First-principles data

According to r²SCAN+rVV10//rev-vdW-DF2, PF$_{2}$* dissociation to PF* + F* on Si-terminated RhSi(011), a MnP-type structure indexed with b < a < c (remark: not checked against measurements) has an energy change of the surface reaction, each species adsorbed on its own of -1.06 eV. At the r²SCAN+rVV10 level, the reaction O-[C3H9Si]* + HfCl4 → O-HfCl3* + [C3H9Si]Cl at a full inhibitor layer of (dimethylamino)trimethylsilane (bound by SiMe3(NMe2) + H* → SiC3H9* + C2H7N; 3.0 per nm²) on hydroxylated monoclinic ZrO$_{2}$(-111) facet bearing 4.5 bridging OH groups per square nanometer (slab cell with a surface area of 1.33 nm²) (remark: not checked against measurements) shows an adsorbed-product state energy with respect to the isolated reactants of -0.65 eV and a net reaction energy with reactants and products at infinite separation of -0.94 eV. At the optB88-vdW//rev-vdW-DF2 level, the reaction CH3N(CH3)CH2C(CH2)O* → CH3N(CH2)CH2C(CH2)O* + H* on Cu(111) (remark: not checked against measurements) shows an energy change of the surface reaction, each species adsorbed on its own of 0.80 eV. According to r²SCAN+rVV10//rev-vdW-DF2, CH$_{4}$* → CH$_{3}$* + H* on Ru(10-15) (remark: not checked against measurements) has an energy change of the surface reaction, each species adsorbed on its own of -0.58 eV. At the optB88-vdW//rev-vdW-DF2 level, the surface reaction CH$_{2}$CH* + O* ⟶ CH$_{2}$C* + OH* on the Mo(110) slab (remark: not checked against measurements) shows an energy change of the surface reaction, each species adsorbed on its own of 0.90 eV. At the optB88-vdW//rev-vdW-DF2 level, the surface dissociation step SiCl$_{2}$F$_{2}$* + * → SiClF$_{2}$* + Cl* on Co/Si-terminated CoSi(100) (remark: not checked against measurements; an adsorbed state has a lower form, perhaps behind a barrier) shows an energy change of the surface reaction, each species adsorbed on its own of -1.07 eV. At the HSE06-D3(BJ)//r²SCAN+rVV10 level, the reaction O-H* + Ru(dmpd)2 → O-Ru(dmpd)* + Hdmpd (Ru(dmpd)2 = bis(2,4-dimethylpentadienyl)ruthenium) on a-MoO$_{3}$ surface (4.1 OH nm⁻²) representing the native oxide of molybdenum (slab cell with a surface area of 1.46 nm²) (remark: not checked against measurements; one patch of a glass that a learned potential made) shows a net reaction energy with reactants and products at infinite separation of -0.71 eV. According to rev-vdW-DF2, the TiSi(210) surface reaction CH$_{2}$CH* → CH$_{2}$C* + H* (Si-terminated slab, cell edges b < c < a) (remark: not checked against measurements) has an energy change of the surface reaction, each species adsorbed on its own of 0.30 eV. At the PBE0-D3(BJ) on r²SCAN+rVV10 geometries level, the reaction Si-CH3 + HCl → Si-Cl + CH4 of one molecule with one Si-CH3 bond in Si$_{30}$C$_{10}$O$_{55}$H$_{30}$ supercell representing OSG (SiCOH) with 1 terminal methyl per 3 Si (one site picked for a low-lying TS, d(Si–C) = 1.84 Å, attacked Si bound to 3 O + 1 C, leaving C to 3 H + 1 Si, ∠Si–C–X = 111°, 111°, 111°) (remark: the same calculation in r2SCAN+rVV10 missed its lab check on reaction energies; the glass is a bond-switching model) shows a ΔE$_{rxn}$ (vs. free molecule + empty glass, by-product removed to the gas phase, negative = favourable) of -0.96 eV. At the optB88-vdW//rev-vdW-DF2 level, CH$_{3}$CCH* dissociation to CH$_{3}$C* + CH* on Si-terminated TiSi$_{2}$ (C54) (111) (remark: not checked against measurements) shows an energy change of the surface reaction, each species adsorbed on its own of 0.57 eV. According to RPBE//rev-vdW-DF2, Rh(CH$_{3}$)F$_{5}$* → RhF$_{5}$* + CH$_{3}$* on Rh(111) (remark: this method puts whole depositions too far uphill) has an energy change of the surface reaction, each species adsorbed on its own of 0.16 eV. At the RPBE//rev-vdW-DF2 level, the reaction SiH3Cl* → SiH2Cl* + H* on Si-terminated PtSi(011) (axes b < a < c) (remark: not checked against measurements) shows an energy change of the surface reaction, each species adsorbed on its own of -1.35 eV. At the optB88-vdW//rev-vdW-DF2 level, the dissociation of adsorbed CH$_{4}$ into adsorbed CH$_{3}$ and adsorbed H on the Ru/Si-terminated (110) surface of CsCl-type RuSi (remark: not checked against measurements) shows an energy change of the surface reaction, each species adsorbed on its own of 0.59 eV. According to r²SCAN+rVV10, the reaction Si-O + HF → Si-F + H-O of one molecule with one Si-O bond in H-free amorphous silicon oxycarbide with 9 at.% C (Si$_{42}$C$_{10}$O$_{64}$ model) (cleavage of one 1.68 Å bond chosen for a low-lying product, between an attacked Si bonded to 3 O and 1 C and a leaving O bridging 2 Si at an angle of 125°) (remark: this method missed its lab check on reaction energies; the glass is a bond-switching model) has a reaction energy relative to the gas-phase molecule and the pristine glass (negative = exothermic) of -1.91 eV. According to rev-vdW-DF2, H atom transfer from adsorbed CH$_{3}$CCH$_{2}$ to the Si-terminated (112) surface of tetragonal WSi$_{2}$, leaving CH$_{2}$CCH$_{2}$* (remark: not checked against measurements) has an energy change of the surface reaction, each species adsorbed on its own of 0.01 eV. According to RPBE//rev-vdW-DF2, O$_{3}$* → O$_{2}$* + O* on Ir(211) (remark: not checked against measurements; a stray imaginary mode, so a lower structure may lie near) has an energy change of the surface reaction, each species adsorbed on its own of -2.81 eV. According to rev-vdW-DF2, the conversion of adsorbed Ti(NH)Cl$_{2}$ to adsorbed Ti(HCl)NCl on the N/Ti-terminated TiN(100) surface (remark: this method puts whole depositions too far uphill) has an energy change of the surface reaction, each species adsorbed on its own of 2.86 eV. At the rev-vdW-DF2//r²SCAN+rVV10 level, the etch step (*N)2SiF2 + HF(g) → (*N)SiF3 + *NH (HF breaking the Si-N back bond, with a neighbouring group of the surface as the proton's relay; once the site has reacted with 1 HF; the site also has a dative bond to *NH) on amorphous Si$_{3}$N$_{4}$ surface terminated with 4.3 NH$_{2}$ and 4.3 NH per nm² (at the Si that starts bonded to F at 1.64, F at 1.68, N at 1.86, N at 1.96 and N at 1.97 Å, whose 1.86 Å bond breaks, 1.16 nm² cell) (remark: not checked against measurements; its edge-sharing tetrahedra may be unusually reactive; one patch of a glass that a learned potential made; one site of one small amorphous model; other bonds change too; the surface is metastable, as it has a lower form) shows a ΔE$_{rxn}$ from isolated reactants to product of -3.58 eV. According to r²SCAN+rVV10//rev-vdW-DF2, CNH$_{2}$(a) → NH$_{2}$(a) + C(a) on a tetragonal MoSi$_{2}$(112) slab terminated by Si (remark: not checked against measurements; the surface itself rearranges) has an energy change of the surface reaction, each species adsorbed on its own of -0.33 eV. At the r²SCAN+rVV10 level, the reaction Si-OH + H2 → Si-H + H2O of one molecule with one Si-OH bond in non-crystalline SiO$_{2}$ with 1 mol of OH per 6 mol of Si (simulation cell Si$_{36}$O$_{75}$H$_{6}$) (single site chosen for low TS energy, bond length: 1.62 Å, attacked Si coordination: 4 O, leaving O coordination: 1 H + 1 Si, bond angle at that O: 114°) (remark: this method missed its lab check on reaction energies; the glass is a bond-switching model) shows a ΔE$_{rxn}$ (vs. free molecule + empty glass, by-product removed to the gas phase, negative = favourable) of 1.23 eV. According to rev-vdW-DF2 on r²SCAN+rVV10 geometries, the reaction P=O + H2O → P(OH)-OH of one molecule with one P=O bond in glassy phosphosilicate network of composition Si$_{32}$P$_{4}$O$_{74}$ with 0.125 P atoms per Si (for a typical P=O bond of 1.45 Å, d(P–O) = 1.45, 1.57, 1.57, 1.58 Å at the attacked P, doubly bonded O coordinated to 1 P) (remark: the same calculation in r2SCAN+rVV10 missed its lab check on reaction energies; the glass is a bond-switching model) has a reaction energy relative to the gas-phase molecule and the pristine glass (negative = exothermic) of 0.42 eV. At the r²SCAN+rVV10//rev-vdW-DF2 level, H elimination from adsorbed cyclo[CCHCHCHCH] to adsorbed cyclo[CCCHCHCH] plus adsorbed H on the Al-terminated RuAl(100) surface (remark: not checked against measurements) shows an energy change of the surface reaction, each species adsorbed on its own of 0.02 eV. According to optB88-vdW//r²SCAN+rVV10, the reaction HfCpCl3 → Hf(C5H5)Cl2* + Cl* (HfCpCl3 = trichloro(cyclopentadienyl)hafnium) at a full inhibitor layer of acetic acid (bound by AcOH → C2H3O2* + ½ H2; 7.4 per nm²), less one molecule per cell, on clean tungsten (110) surface (slab cell with a surface area of 1.48 nm²) (remark: not checked against measurements; a product has no bond to the surface, and might desorb; the inhibitors move aside, over an unknown barrier) has an adsorbed-product state energy with respect to the isolated reactants of 1.26 eV. According to r²SCAN+rVV10, the reaction SiCl3* → SiCl2* + Cl* (decomposition of an adsorbed fragment; the group's Cl moves to a surface Si atom that is two bonds from its site, and its Si atom bonds to a surface Si atom that is two bonds from its site) at the two atoms of one dimer (Si-SiCl3 and Si-Cl) on Si(001) 2×1 surface without co-adsorbates (lateral cell area of 2.36 nm²) (remark: not checked against measurements) has a reaction energy to the product, at the best site found of -0.76 eV.